Calculated properties

With DFT (r2SCAN), we obtain for MgZnO<sub>2</sub> in space group Pmc2₁ with 3.12% Ga substitution on the Mg sublattice, 6.6×10²⁰ cm⁻³ (ordered alloy, neutral dopants in a periodic supercell, undoped r2SCAN lattice parameters, without SOC) (remark: the same calculation in HSE06 missed its lab check) a calculated change in the gap between the host-like VBM and CBM on doping of -0.083 eV.
Calculations on Re-doped 2H-MoSe<sub>2</sub> (P63/mmc) with 4.17% of Mo sites substituted (6.7×10²⁰ cm⁻³) (bulk layered material, ordered neutral dopants, lattice constants fixed at pristine r2SCAN+rVV10 values, SOC neglected) with LAK on r2SCAN+rVV10 geometries (remark: the same calculation in HSE06 missed its lab check) yield a calculated change in the gap between the host-like VBM and CBM on doping of -0.004 eV.
With TASK on r2SCAN geometries, we obtain for S-doped InGaZnO<sub>4</sub> (R3m, 1.56% of O sites, 7.7×10²⁰ cm⁻³) (Ga–Zn layer-segregated crystal, periodically repeated neutral dopant, 3m-symmetric site next to 1 Ga and 3 Zn, fixed undoped r2SCAN cell, no spin–orbit coupling) (remark: the same calculation in HSE06 missed its lab check; another form is close in energy, and other methods may prefer it) a calculated change in the gap between the host-like VBM and CBM on doping of -0.141 eV.
With r2SCAN on r2SCAN+rVV10 geometries, we obtain for P-doped 2H-WSe<sub>2</sub> (P63/mmc) with 1% of Se sites substituted (3.2×10²⁰ cm⁻³) (bulk layered material, ordered neutral dopants, lattice constants fixed at pristine r2SCAN+rVV10 values, SOC neglected) (remark: the same calculation in HSE06 missed its lab check) a calculated change in the gap between the host-like VBM and CBM on doping of -0.048 eV.